Simulation summary

Ba2La2Ge4O13 (space group C2/c) by r2SCAN meta-GGA → bulk modulus K 72 GPa